Calculated properties

Q: What does hybrid DFT (HSE06) give for wurtzite-derived Mg₂N₃Sb (space group Cmc2₁, #36)?
A: The calculated smallest direct band-gap energy Eg,dir is 2.77 eV, the mass per unit volume is 4.38 g/cm3 and the decomposition energy (negative if stable) is 43 meV/atom.

Task: estimate the hybrid DFT (HSE06) result for NdSmTe₃ (space group Pnma, #62) (remark: 4f levels left out).
Answer: calculated smallest direct band-gap energy Eg,dir 0.41 eV

Q: What does hybrid DFT (HSE06) give for Na₄Se₄Si (space group Pnma, #62)?
A: The calculated smallest direct band-gap energy Eg,dir is 3.24 eV and the calculated fundamental gap including spin–orbit effects is 3.23 eV.

Q: What does hybrid DFT (HSE06) give for LaN₃O₃SrTa₂ (space group P1, #1)?
A: The calculated smallest direct band-gap energy Eg,dir is 2.06 eV.